With DFT-r2SCAN, we obtain for a silicon dopant on a gallium site in Al2GaIn3N6 (R3) (substitution level 1/4) a cell length a of 5.740 Å, a unit cell dimension c of 16.47 Å, a doped-site bond distance d_avg, averaged over the 4 nearest neighbours of 1.820 Å and a relative change in mean atomic volume of -0.309 %.

With DFT-HSE06, we obtain for Cu2CdSiSSe3 (Cm) a cell length a of 8.005 Å, a b lattice parameter of 8.051 Å, a unit cell dimension c of 6.700 Å, a ρ of 5.106 g cm⁻³, an average nearest-neighbor distance of 2.296 Å and a conventional unit-cell parameter β of 126.1 °.

Calculations on a tungsten dopant on a lanthanum site in rhombohedral perovskite LAO (substitution level 1/8) with DFT-PBEsol yield a cell length a of 5.346 Å, a unit cell dimension c of 13.09 Å, a doped-site bond distance d_avg, averaged over the 12 nearest neighbours of 2.603 Å and a relative change in mean atomic volume of 0.054 %.

Calculations on C substituting for N (next to 3 Mg, 1 Ti and 2 Zr) in Mg2ZrTiN4 (P2/m) (1 in 16) with DFT-r2SCAN yield a cell length a of 5.385 Å, a b lattice parameter of 3.130 Å, a unit cell dimension c of 5.412 Å, a doped-site bond distance d_avg, averaged over the 6 nearest neighbours of 2.219 Å and a relative change in mean atomic volume of 0.968 %.